Computed values

At the r2SCAN+rVV10 level, the etch step (*Ge)(*GeF)GeF2 + Cl2(g) → (*Ge)GeClF2 + *GeClF (Cl2 breaking the Ge-Ge chain bond; once the site has reacted with 1 F2) on Ge(110), with one F on each top Ge atom (1.36 nm² cell) (remark: not checked against measurements) shows a reaction energy (from the separated reactants to the product) of -2.80 eV.
According to HSE06, the Si-site vacancy in the interface region of SiO2 on a 4H-SiC(1-100) substrate (3.7 Å past interface 1 into 4H-SiC, position bonded to 4 carbon atoms) (remark: one site in one model; the defect moves or rebonds away from this site; this method missed its lab check) has an effective correlation energy U (charge +1) of 0.78 eV, an effective correlation energy U (charge 0) of 0.10 eV and an effective correlation energy U (charge -1) of 0.20 eV.